DFT results

1. PbGe₈Si₃ in P3m1, #156, +1.5% shear, axes [11̄00] and [112̄0]: r²SCAN mean nearest-neighbor separation 2.442 Å, d_min(Si–first shell) 2.397 Å, longest Si bond length in the first coordination shell 2.573 Å